DFT results

* corundum (Al₂O₃), substitutional W impurity at the Al site (WAl), q = +3: GGA-PBEsol on-site spring constant k_min of tungsten in the most compliant direction 42.3 eV/Å², middle eigenvalue of the on-site force-constant matrix of W 47.2 eV/Å², W self-force constant along the stiffest principal axis 47.2 eV/Å²
* bare Ru(0001), reaction Hf(NMe2)4 → Hf(NMe2)3* + NMe2* (Hf(NMe2)4 = tetrakis(dimethylamido)hafnium) at a full inhibitor layer of 3-hexyne (bound by hexyne → C6H9* + ½ H2; 3.2 per nm²), less one molecule per cell,, 1.57 nm² cell: optB88-vdW//r2SCAN+rVV10 (remark: not checked against measurements; from a constrained structure, not a true saddle) saddle-point energy relative to the isolated reactants 1.42 eV, reaction barrier from the adsorbed state 2.26 eV, E_TS(inhibited) − E_TS(uninhibited), each at its best site 3.98 eV
* organosilicate glass (SiCOH) with one methyl group to each Si (modelled as Si22C22O33H66), one Ne atom, at one cell's bottleneck, centred 1.28 Å from the nearest atom of the undisturbed glass, closest contact Ne to H 2.22 Å, at the transition state: r2SCAN+rVV10 (remark: the glass is a bond-switching model) atoms-in-molecules (AIM) charge on neon -0.02 e, maximum atomic displacement of the glass 1.33 Å, E_strain (glass) 0.23 eV
* a-InGaZnO (In:Ga:Zn = 4:1:1), O atom (of a hydroxyl; neighbours In at 2.07 Å (which has 5 O), In at 2.16 Å (6 O); H at 0.999 Å; 1.0 Å from the defect) at interstitial H (charge +1; as a hydroxyl; nearest metals In at 2.7 Å, In at 2.8 Å, In at 2.9 Å, In at 3.0 Å and In at 3.1 Å), 1 eV broadening, energies calibrated against the measured ZnO peak: LAK with a full core hole on r2SCAN geometries (remark: such values missed their lab check; a learned potential made the glass; includes a lasting rearrangement of the glass) X-ray absorption onset E_onset at the O K edge (0.25 Mb criterion) 533.30 eV, absorption-weighted mean photon energy ⟨E⟩ at the O K edge from 528 to 548 eV 539.34 eV, O K-edge XANES peak energy (peak 1 of 2) 534.9 eV, hν at the 2nd of 2 O K-edge absorption maxima 539.8 eV
* gaseous CuC11H23N2O in the saturated vapor over solid Cu2(C11H23N2O)2 (C11H23N2O has SMILES CC(C)N=C([N-]C(C)C)OC(C)(C)C), molecular crystal, space group Pbca, 4 formula units per primitive cell: r2SCAN+rVV10//rev-vdW-DF2 (remark: the same calculation in rev-vdW-DF2 missed its lab check on differences between like compounds; melting and decomposition are ignored) vapour-phase mole fraction at the temperature where the vapour pressure reaches 1 Torr 2.3e-19
* an isolated pair of neutral Ti and Rh atoms, lowest electronic state found, relative to the separate atoms: scalar-relativistic ωB97M-V (remark: not checked against measurements) pair potential V(r) at r = 0.25 Å 10177.3 eV, pair potential V(r) at r = 0.3 Å 6737.4 eV, pair potential V(r) at r = 0.35 Å 4509.4 eV, pair potential V(r) at r = 0.4 Å 3147.2 eV, pair potential V(r) at r = 0.45 Å 2264.8 eV, pair potential V(r) at r = 0.5 Å 1667.5 eV
* (0001) surface of β-Si₃N₄ with NH₂ and NH coverages of 6.0 and 6.0 nm⁻², N atom (in C7H14HfN3; bonded to 2 H, N and Hf; donating an H bond to N) of the adsorbed product of the step N-Hf(C5H5)(NMe2)2* + N2H4 → N-Hf(C5H5)(NMe2)(NHNH2)* + HNMe2 (earlier: HfCp(NMe2)3 binds at N-H and loses NMe2 as HNMe2), adsorbate coverage of 0.67 per nm²: HSE06 ΔSCF on r2SCAN+rVV10 geometries (remark: its lab check passed, but had no case like this; the product may have lower forms) N 1s core-level binding energy (CLBE, from the surface's pre-adsorption vacuum level, aligned to one measured peak) 404.69 eV, E_B(N 1s) − E_B(substrate N 1s) 4.25 eV
* single-layer MoS₂ with 11.5 adsorbed H atoms per nm², 1.40 nm² surface cell: r2SCAN+rVV10 (remark: a rebuilt layer, which a real surface needn't reach; from a provisional projection) H-S ICOHP (avg.), added H attached to 1 S -6.47 eV, ICOBI_avg (H–S) for added H with 1 H–S bonds 0.80
* Ir(111) with a terrace F density of 1.0 per nm², etch step *IrF + *F → IrF2(g) (the Ir is an adatom, and takes F from the terrace), 1.02 nm² surface cell: r2SCAN+rVV10 (remark: not checked against measurements; a structure isn't fully relaxed) barrier height 0.54 eV, reverse barrier height referenced to the adsorbed products 0.17 eV
* cyclopentadienyl complex [AlCp(CH₃CH(CH₂)CH₃)2] on the (Al,Sc)-terminated Al₃Sc(111) facet: r2SCAN+rVV10//rev-vdW-DF2 (remark: the same calculation in rev-vdW-DF2 missed its lab check on binding energies) harmonic Gibbs free energy of adsorption at 10 Pa and 200 °C -0.09 eV, harmonic Gibbs free energy of adsorption at 10 Pa and 300 °C 0.22 eV, harmonic Gibbs free energy of adsorption at 10 Pa and 400 °C 0.53 eV
* reaction Rh(cyclo[CH2CHCHCHCHCH])(MeCp)* → Rh(MeCp)* + cyclo[CH2CHCHCHCHCH]* on Rh(211): rev-vdW-DF2 (remark: this method missed its lab check; a bond is so stretched that an adsorbate may be little more than its pieces) barrier height from the adsorbed reactant to the transition state 0.38 eV
* cassiterite (SnO₂), substitutional Rh impurity at the Sn site (RhSn): DD-RSH-CAM minimum Rh–O interatomic distance in charge state -1 2.05 Å, Rh dopant offset from the lattice site at q = -1 0.00 Å
* H-covered Si(001)-2×1, reaction SiH4(g) + H* → SiH3* + H2(g) (exchange with a surface group; the two bonds swap partners) at a surface Ge atom next to Si, 2.36 nm² cell: transition-state theory on RPBE//r2SCAN+rVV10 (remark: not checked against measurements) base-10 logarithm of the per-site rate (s⁻¹, per free site) of barrier crossing from the gas at 1 Torr and 400 °C -16.3, base-10 logarithm of the per-site rate (s⁻¹, per free site) of barrier crossing from the gas at 1 Torr and 600 °C -11.6, base-10 logarithm of the per-site rate (s⁻¹, per free site) of barrier crossing from the gas at 1 Torr and 800 °C -8.7, base-10 logarithm of the per-site rate (s⁻¹, per free site) of barrier crossing from the gas at 1 Torr and 1000 °C -6.6
* gas-phase reaction Si(NEtMe)(OMe)3 → SiH(OMe)3 + MeN=CHMe: ωB97M-V//PBE0-D3(BJ) (remark: not checked against measurements) reaction enthalpy ΔH_r at T = 298 K 150.5 kJ/mol, Gibbs free energy change of the reaction at 298 K and 1 bar 95 kJ/mol, Gibbs free energy change of the reaction at 500 K and 1 bar 55 kJ/mol, Gibbs free energy change of the reaction at 700 K and 1 bar 16 kJ/mol
* isolated neutral Mg–Se diatomic system, lowest-energy state found, classical scattering from the repulsive branch, as a function of c.m. collision energy: scalar-relativistic r2SCAN (remark: not checked against measurements) momentum-transfer cross section at 100 eV 3.15 Å², momentum-transfer cross section at 300 eV 1.81 Å², momentum-transfer cross section at 1000 eV 0.906 Å², momentum-transfer cross section at 3000 eV 0.413 Å²
* cleavage of hydrogen from surface-bound CH₂, with CH and H both staying adsorbed, on Al₃Ti(110) terminated by aluminum: RPBE//rev-vdW-DF2 (remark: not checked against measurements) reaction energy with each species adsorbed separately 0.42 eV